crystal	space group	system	measured	functional	remark	result
Ru7Co	Fm-3m	-1.6% biaxial strain in the (001) plane	-	r2SCAN	-	mean atomic volume 13 A^3/atom
AcCuF6	R-3m	-	-	HSE06	not the ground state	mean atomic volume 13 A^3/atom
IF5	#36	(001) biaxial strain, ε = +2%	-	r²SCAN+D3(BJ)	-	E(ε) − E(0) -0.166 meV atom⁻¹; avg. in-plane stress (+ = tension) 0.496 GPa
MoWNbS6	#156	uniaxial [11-20] strain of -3%	-	rev-vdW-DF2	-	density of electronic states g(E) within roughly 0.2 eV on either side of the Fermi level 0.292 states/eV per atom
Nb6C5N	P-31m	-1.5% biaxial strain in the (0001) plane	-	r2SCAN	-	density of electronic states g(E) within roughly 0.4 eV on either side of the Fermi level 0.417 states/eV per atom; E(ε) − E(0) 10.64 meV atom⁻¹; avg. in-plane stress (+ = tension) -9.716 GPa
MnLa2CoO6	#148	-	-	PBEsol	-	mean atomic volume 11 A^3/atom
Ti2HfO6	#12	-	-	SevenNet-l3i5 (machine-learned potential)	-	mean atomic volume 12 A^3/atom
Sn3Pb3C4Ge2	Pmm2	-2% uniaxial strain along [100]	-	PET-MAD-S 1.6 (machine-learned potential)	-	E(ε) − E(0) 2.668 meV atom⁻¹; uniaxial stress σ (positive in tension) -1.988 GPa
Sn2Ag2YCa	#164	-	-	PET-MAD-S 1.6 (machine-learned potential)	-	softest optical mode frequency at q = 0 (negative if unstable) -53.49 cm^-1
CI3F3Ge	#12	with the lattice vectors of CI3F3Si	-	HSEsol	-	calculated direct band gap 2.719 eV
Ca4Ir2PdPtN4	Fmmm	-	-	BLYP	-	density of electronic states g(E) within roughly 0.4 eV on either side of the Fermi level 0.368 states/eV per atom
CB4Cl6O	R3m	-	-	r²SCAN+D3(BJ)	doubtful	harmonic mean of the directional hole effective masses 6.175 mₑ
Nb2CaO6	#12	-	-	PBEsol	-	Debye temperature derived from elastic moduli 470.4 K
Ga2Mn2S5	#164	FM state	-	r²SCAN+rVV10	-	E_f -1.0 eV/atom
TiZrHf2N4	#12	-	-	r2SCAN	-	shortest Zr–X distance (X in the first shell) 2.267 Å; longest Zr–neighbour distance in the first coordination sphere 2.276 Å
Ba2BiTaO6	C2/m	+1.5% uniaxial strain along [001], other dimensions held	-	TASK	-	median photon energy of the optical transitions 8.105 eV
InB3NP3	#6	-	-	GFN1-xTB (tight binding)	without LO-TO splitting	maximum zone-center phonon frequency (no LO-TO splitting) 958 cm^-1
AlGaS2Se	Cmc21	+1.6% biaxial strain in the (010) plane	-	mTASK	-	calculated direct band gap 3.682 eV
MnAu4	C2/m	-	MnAu4 (I4/m): ordered moment 4.15 μB (for Mn)	PBEsol	not the ground state	density of electronic states g(E) within roughly 0.4 eV on either side of the Fermi level 0.393 states/eV per atom; max. atomic spin moment ms 3.918 μ_B
Sn2TiTe6	#148	R3 chemical order, 67% hetero-pairs	-	rev-vdW-DF2	doubtful: it relaxed to a cell whose proportions differ from the given one's by over 8%	mean atomic volume 30 A^3/atom
CoFe	Cmme	+1.12% shear strain between [010] and [100]	-	PBEsol	-	average nearest-neighbour interatomic distance 2.404 Å; shortest Fe–X distance (X in the first shell) 2.404 Å; longest Fe–neighbour distance in the first coordination sphere 2.436 Å
SnRhF6	R-3	-	-	SevenNet-l3i5 (machine-learned potential)	-	softest optical mode frequency at q = 0 (negative if unstable) 127.9 cm^-1
MnFe2Zn	P4/mmm	-	-	TASK	-	density of electronic states g(E) within roughly 0.4 eV on either side of the Fermi level 0.763 states/eV per atom; spin polarization ratio near the Fermi energy -52.04 %; max. atomic spin moment ms 3.898 μ_B
RhAgCs2Cl6	#225	-	-	r2SCAN	-	mean atomic volume 26 A^3/atom
Ti3VAl2N2	P-6m2	-	-	PBEsol+DMFT	-	largest lasting magnetic moment of any d shell in the paramagnetic regime 0.316 μ_B; largest instantaneous d-shell moment m_inst 1.870 μ_B; quasiparticle mass enhancement 1.260
AgPAsN	#24	-	-	r2SCAN	-	volumetric mass density 5.671 g/cm^3; average nearest-neighbour interatomic distance 2.031 Å; lattice constant a 4.959 Å; lattice constant b 6.249 Å; length of lattice vector c 8.609 Å; mean bond length between the Ag site and its 6 nearest neighbours 2.747 Å
SiSe2	#164	biaxially strained by +2.25% in the (0001) plane, cell otherwise fixed	-	r²SCAN+rVV10	doubtful	harmonic mean of the directional hole effective masses 1.004 mₑ
KInO2	R-3m	-	-	PET-OMat-S (machine-learned potential)	-	mean atomic volume 15 A^3/atom
Ni2RuCo	#6	-	-	PBEsol	-	volumetric mass density 10.32 g/cm^3; average nearest-neighbour interatomic distance 2.461 Å; lattice constant a 6.994 Å; lattice constant b 2.535 Å; length of lattice vector c 7.547 Å; cell angle beta (conventional cell) 90.27 °
In3AuZr4	#123	-	-	PBEsol	-	density of electronic states g(E) within roughly 0.2 eV on either side of the Fermi level 0.645 states/eV per atom; VRH shear modulus G 52.99 GPa; Young's modulus (Voigt–Reuss–Hill average) 137.2 GPa; C11 164.0 GPa; C12 71.67 GPa; C13 93.17 GPa
PdCr2Te6	#162	under 2 GPa	-	MACE-MPA-0 (machine-learned potential)	-	mean atomic volume 25 A^3/atom
Cu3MoTe4	#215	-	-	MACE-MPA-0 (machine-learned potential)	-	polycrystalline P-wave velocity 2.768 km s⁻¹; S-wave velocity of the polycrystalline material 1.683 km s⁻¹; Debye temperature derived from elastic moduli 186.2 K